DFT results

HfTiNi4 (F-43m)
functional: DFT (LDA)
mean density of states in a window of roughly ±0.4 eV centred on EF: 1.170 states/eV per atom

InTa3B8 (#191)
functional: DFT (r2SCAN)
mean density of states in a window of roughly ±0.4 eV centred on EF: 0.241 states/eV per atom

Sc6N3S2O (#12)
functional: hybrid DFT (HSE06)
mean density of states in a window of roughly ±0.4 eV centred on EF: 0.245 states/eV per atom

TaNi6Si4 (P-6m2)
functional: DFT-PBEsol
mean density of states in a window of roughly ±0.4 eV centred on EF: 0.469 states/eV per atom
VRH shear modulus G: 85.16 GPa
aggregate Young's modulus Y (VRH): 226.2 GPa
elastic constant C11: 310.1 GPa
elastic constant C12: 171.7 GPa
elastic constant C13: 168.4 GPa

CaZn2Bi2 (#12)
functional: hybrid DFT (HSE06)
mean density of states in a window of roughly ±0.4 eV centred on EF: 0.046 states/eV per atom

Ti3GaN (Pm-3m)
functional: hybrid DFT (HSE06)
mean density of states in a window of roughly ±0.4 eV centred on EF: 0.747 states/eV per atom
frequency of the highest optical mode at Γ in the computed cell: 655.3 cm^-1

CoAlRuCu (I4/mmm)
functional: DFT-PBEsol
mean density of states in a window of roughly ±0.4 eV centred on EF: 0.946 states/eV per atom
degree of spin polarisation around EF: -25.27 %
VRH shear modulus G: 68.96 GPa
aggregate Young's modulus Y (VRH): 185.1 GPa
frequency of the highest optical mode at Γ in the computed cell: 340.1 cm^-1
largest local spin magnetic moment μ_spin: 1.171 μB

Zr3Ti6CN2 (#12)
functional: DFT (LDA)
mean density of states in a window of roughly ±0.4 eV centred on EF: 0.716 states/eV per atom

TaSiTe (#129)
functional: vdW-DF-C09
mean density of states in a window of roughly ±0.4 eV centred on EF: 0.435 states/eV per atom

Sc4Bi3SbSe4 (#107)
functional: DFT-PBEsol
mean density of states in a window of roughly ±0.4 eV centred on EF: 0.460 states/eV per atom
VRH shear modulus G: 34.64 GPa
aggregate Young's modulus Y (VRH): 86.14 GPa
frequency of the highest optical mode at Γ in the computed cell: 243.0 cm^-1
formation energy referenced to the P4/nmm phases of ScSbSe and ScBiSe: 1.999 meV atom⁻¹
Voigt-Reuss-Hill Poisson ratio ν_VRH: 0.243

CuWS4 (P2/c)
functional: DFT-PBEsol
mean density of states in a window of roughly ±0.4 eV centred on EF: 0.521 states/eV per atom

Ta4Nb7Mo (I4/mmm)
functional: WC+SOC
mean density of states in a window of roughly ±0.4 eV centred on EF: 1.256 states/eV per atom

TiNbO4 (#119)
functional: hybrid DFT (HSE06)
mean density of states in a window of roughly ±0.4 eV centred on EF: 0.142 states/eV per atom
degree of spin polarisation around EF: 65.62 %
largest local spin magnetic moment μ_spin: 0.629 μB

NbPt5 (P2/m)
functional: hybrid DFT (HSE06)
mean density of states in a window of roughly ±0.4 eV centred on EF: 0.586 states/eV per atom

MgScTiCSn (Pmmm)
functional: DFT-PBEsol
mean density of states in a window of roughly ±0.4 eV centred on EF: 0.565 states/eV per atom
frequency of the highest optical mode at Γ in the computed cell: 611.9 cm^-1
formation energy referenced to the P4/mmm phases of MgSc2CSn and MgTi2CSn: 18.08 meV atom⁻¹

PtAg5 (#10)
functional: WC
mean density of states in a window of roughly ±0.4 eV centred on EF: 0.284 states/eV per atom

Y2FeNi (P4/mmm)
functional: PBEsol+SOC
mean density of states in a window of roughly ±0.4 eV centred on EF: 1.149 states/eV per atom
largest local spin magnetic moment μ_spin: 2.179 μB
max. abs. orbital moment on a single atom: 0.090 μB

Y3Lu3Ru4In2 (I4/mmm)
functional: DFT-PBEsol
mean density of states in a window of roughly ±0.4 eV centred on EF: 0.525 states/eV per atom
VRH shear modulus G: 46.34 GPa
aggregate Young's modulus Y (VRH): 120.1 GPa
frequency of the highest optical mode at Γ in the computed cell: 200.8 cm^-1
formation energy referenced to the P4/mmm phases of Y3Ru2In and Lu3Ru2In: 4.736 meV atom⁻¹
Voigt-Reuss-Hill Poisson ratio ν_VRH: 0.296

Al4SbN3 (#8)
functional: DFT (r2SCAN)
remark: doubtful
mean density of states in a window of roughly ±0.4 eV centred on EF: 0.214 states/eV per atom

Ti2NbCoIr2Al6 (#38)
functional: DFT (r2SCAN)
mean density of states in a window of roughly ±0.4 eV centred on EF: 0.471 states/eV per atom
frequency of the highest optical mode at Γ in the computed cell: 387.6 cm^-1
formation energy referenced to the Cmmm phases of Ti3CoIr2Al6 and Nb3CoIr2Al6: -12.34 meV atom⁻¹

Nb4Rh4BiSb3 (#215)
functional: DFT-PBEsol
mean density of states in a window of roughly ±0.4 eV centred on EF: 1.034 states/eV per atom
degree of spin polarisation around EF: 22.72 %
VRH shear modulus G: 40.44 GPa
aggregate Young's modulus Y (VRH): 112.0 GPa
frequency of the highest optical mode at Γ in the computed cell: 222.1 cm^-1
largest local spin magnetic moment μ_spin: 0.655 μB

Ru3RhSn8 (P422)
functional: hybrid DFT (HSE06)
mean density of states in a window of roughly ±0.4 eV centred on EF: 0.397 states/eV per atom

Rh6Cu3SnSi2 (#71)
functional: DFT (r2SCAN)
mean density of states in a window of roughly ±0.4 eV centred on EF: 0.440 states/eV per atom
frequency of the highest optical mode at Γ in the computed cell: 287.5 cm^-1
formation energy referenced to the Fm-3m phases of Rh2CuSi and Rh2CuSn: 10.88 meV atom⁻¹

Ca3YLu2Ir6 (#65)
functional: DFT (r2SCAN)
mean density of states in a window of roughly ±0.4 eV centred on EF: 0.378 states/eV per atom

B3N2Sb (P-4m2)
functional: DFT-PBEsol
mean density of states in a window of roughly ±0.4 eV centred on EF: 0.179 states/eV per atom

YNi2Si2 (I4/mmm)
functional: LDA+U
mean density of states in a window of roughly ±0.4 eV centred on EF: 0.634 states/eV per atom

FeBe3 (#123), +1.6% strain along [110], no Poisson relaxation
functional: r²SCAN-L
remark: not the ground state; doubtful: it relaxed to a cell whose proportions differ from the given one's by over 8%
mean density of states in a window of roughly ±0.4 eV centred on EF: 0.389 states/eV per atom
largest local spin magnetic moment μ_spin: 1.511 μB
strain energy Es: 2.054 meV atom⁻¹
stress along the uniaxial loading direction (positive for tension): 4.450 GPa

LaYNi8Ge2 (#71)
functional: DFT (r2SCAN)
mean density of states in a window of roughly ±0.4 eV centred on EF: 0.634 states/eV per atom
frequency of the highest optical mode at Γ in the computed cell: 297.4 cm^-1
formation energy referenced to the Cmmm phases of LaNi4Ge and YNi4Ge: 1.135 meV atom⁻¹

V2CrMo2 (#107)
functional: WC
mean density of states in a window of roughly ±0.4 eV centred on EF: 0.704 states/eV per atom

Ca2PdPt3 (#166)
functional: TM
mean density of states in a window of roughly ±0.4 eV centred on EF: 0.581 states/eV per atom

SrCaRu2Si2 (#99)
functional: HSEsol
mean density of states in a window of roughly ±0.4 eV centred on EF: 0.259 states/eV per atom

In2Sc3P4N (Cm)
functional: DFT-PBEsol
mean density of states in a window of roughly ±0.4 eV centred on EF: 0.226 states/eV per atom